Calculated properties

ordered NbSe0.75S0.25 [P-6m2, hexagonal], at 5 GPa
functional: v2-sregTM
remark: doubtful: the average over energy may be far from the value at the Fermi level itself, and can even change the other way
N(E) within ~0.2 eV of E_F: 0.512 states/eV per atom

Os3As2 [P-3m1, trigonal]
functional: rev-vdW-DF2
N(E) within ~0.2 eV of E_F: 0.740 states/eV per atom

V2PdAgS4 [P-3m1, trigonal]
functional: TM
N(E) within ~0.2 eV of E_F: 0.410 states/eV per atom

NbMnTe4 [P2/m, monoclinic]
functional: N12
N(E) within ~0.2 eV of E_F: 0.743 states/eV per atom
spin polarisation near the Fermi level: 0.60 %
largest single-site spin moment (m_max): 3.145 Bohr magnetons

CoAlSi [P21/m, monoclinic]
functional: HSE03
N(E) within ~0.2 eV of E_F: 0.384 states/eV per atom
shear modulus (VRH average): 86.71 GPa
modulus of elasticity (Hill average): 219.7 GPa
Poisson's ratio ν_H in the Hill approximation: 0.267
longitudinal acoustic velocity (polycrystalline average): 7.571 km/s
S-wave velocity of the polycrystalline material: 4.270 km/s

BaMgAl3 [I-4m2, tetragonal], +2% uniaxial strain along [100]
functional: LAK
N(E) within ~0.2 eV of E_F: 0.345 states/eV per atom
strain energy per atom: 2.442 meV/atom
uniaxial normal stress (compression negative): 1.567 GPa

La2Ag2SiSn [P3m1]
functional: BEEF-vdW
N(E) within ~0.2 eV of E_F: 0.188 states/eV per atom

LaRhGa3 [I4mm, tetragonal]
functional: r2SCAN+rVV10+SOC
N(E) within ~0.2 eV of E_F: 0.549 states/eV per atom

Mg2ZrRh4In [P4/mmm]
functional: LAK
remark: doubtful: the average over energy may be far from the value at the Fermi level itself, and can even change the other way
N(E) within ~0.2 eV of E_F: 0.215 states/eV per atom

Ge3Pb3C2 [R3m, rhombohedral]
functional: DFT (PBEsol)
N(E) within ~0.2 eV of E_F: 0.251 states/eV per atom
shear modulus (VRH average): 19.54 GPa
modulus of elasticity (Hill average): 52.88 GPa
stiffness matrix element C11: 116.0 GPa
stiffness matrix element C12: 53.50 GPa
stiffness matrix element C13: 19.73 GPa

Hf3Ru2Cu [P4/mmm, tetragonal]
functional: optB88-vdW
N(E) within ~0.2 eV of E_F: 0.531 states/eV per atom

Zr2WRh [P4/mmm]
functional: r2SCAN meta-GGA
N(E) within ~0.2 eV of E_F: 0.629 states/eV per atom
average electron speed at the Fermi level: 3.975 10⁵ m/s
directionally averaged bare plasma frequency: 4.613 eV
intraband plasma energy for polarisation parallel to the basal plane: 4.831 eV
c-axis Drude plasma frequency: 4.143 eV
(ρλ)_avg over directions: 12.51 10⁻¹⁶ Ω m²

V2RhC [R-3m]
functional: r2SCAN+SOC
N(E) within ~0.2 eV of E_F: 0.757 states/eV per atom
average electron speed at the Fermi level: 3.385 10⁵ m/s

MnFe2Pt3 [P2/m, monoclinic]
functional: r2SCAN meta-GGA
remark: not the ground state
N(E) within ~0.2 eV of E_F: 0.463 states/eV per atom
spin polarisation near the Fermi level: -39.02 %
largest single-site spin moment (m_max): 4.042 Bohr magnetons

Ti3RuPd4 [P4/mmm, tetragonal]
functional: PBEsol+SOC
N(E) within ~0.2 eV of E_F: 0.566 states/eV per atom

SrCaPtAl [R3m, rhombohedral]
functional: r2SCAN meta-GGA
N(E) within ~0.2 eV of E_F: 0.718 states/eV per atom
average electron speed at the Fermi level: 4.634 10⁵ m/s
directionally averaged bare plasma frequency: 4.109 eV
intraband plasma energy for polarisation parallel to the basal plane: 4.420 eV
c-axis Drude plasma frequency: 3.401 eV
(ρλ)_avg over directions: 16.86 10⁻¹⁶ Ω m²

LaCaCu2Ga2 [P-3m1, trigonal]
functional: r2SCAN meta-GGA
N(E) within ~0.2 eV of E_F: 0.789 states/eV per atom
directionally averaged bare plasma frequency: 4.699 eV
intraband plasma energy for polarisation parallel to the basal plane: 5.172 eV
c-axis Drude plasma frequency: 3.570 eV
(ρλ)_avg over directions: 11.88 10⁻¹⁶ Ω m²
ρλ perpendicular to the c-axis: 10.17 10⁻¹⁶ Ω m²

CaCuIn2 [Cmcm, orthorhombic], at 0.5 GPa
functional: r2SCAN meta-GGA
N(E) within ~0.2 eV of E_F: 0.279 states/eV per atom

TaZr2W3C3 [P3m1]
functional: MGGAC
N(E) within ~0.2 eV of E_F: 0.401 states/eV per atom

Ti3Te4 [R-3m, rhombohedral]
functional: LDA+SOC
N(E) within ~0.2 eV of E_F: 1.436 states/eV per atom
largest single-site spin moment (m_max): 0.695 Bohr magnetons
maximum absolute m_orb over all atomic sites: 0.020 Bohr magnetons

ZrCoNiZn [F-43m], +0.5% uniaxial strain along [111]
functional: MS-B86bl
N(E) within ~0.2 eV of E_F: 0.841 states/eV per atom
average electron speed at the Fermi level: 2.963 10⁵ m/s

ZrV3C4 [Pm-3m, cubic], on the lattice of ZrTa3C4
functional: DFT (PBEsol)
N(E) within ~0.2 eV of E_F: 0.678 states/eV per atom

WPtCu [P4/nmm, tetragonal]
functional: HISS+SOC
N(E) within ~0.2 eV of E_F: 0.290 states/eV per atom

TaTi3Si4 [Pmm2, orthorhombic]
functional: DFT (PBEsol)
N(E) within ~0.2 eV of E_F: 0.456 states/eV per atom
shear modulus (VRH average): 92.72 GPa
modulus of elasticity (Hill average): 232.8 GPa
Poisson's ratio ν_H in the Hill approximation: 0.255
longitudinal acoustic velocity (polycrystalline average): 6.790 km/s
S-wave velocity of the polycrystalline material: 3.892 km/s

HfMn3P2 [I4mm, tetragonal]
functional: AM05
N(E) within ~0.2 eV of E_F: 0.670 states/eV per atom
spin polarisation near the Fermi level: -1.53 %
largest single-site spin moment (m_max): 2.899 Bohr magnetons

In2Ga2N3Sb [R3m, rhombohedral], at 4 GPa
functional: DFT (PBEsol)
N(E) within ~0.2 eV of E_F: 0.170 states/eV per atom

V4InC2Sb [P-6m2, hexagonal]
functional: r2SCAN meta-GGA
N(E) within ~0.2 eV of E_F: 0.689 states/eV per atom

ScHf4Ti [Amm2, orthorhombic], +2.4% biaxial strain in the (100) plane, other dimensions held
functional: optB86b-vdW
N(E) within ~0.2 eV of E_F: 0.810 states/eV per atom

Ta2Co3Cu [R-3m, rhombohedral]
functional: HSE12
N(E) within ~0.2 eV of E_F: 0.226 states/eV per atom

Ni2TiAl [Fm-3m]
functional: r2SCAN meta-GGA
N(E) within ~0.2 eV of E_F: 0.818 states/eV per atom
average electron speed at the Fermi level: 3.224 10⁵ m/s

LuTi2Ga4 [I4/mmm, tetragonal]
functional: DFT-LDA
N(E) within ~0.2 eV of E_F: 0.810 states/eV per atom

HfSeTe [P3m1], +3.6% uniaxial strain along [11-20], other dimensions held
functional: r2SCAN+D3(BJ)
N(E) within ~0.2 eV of E_F: 0.153 states/eV per atom
strain energy per atom: 10.49 meV/atom
uniaxial normal stress (compression negative): 3.344 GPa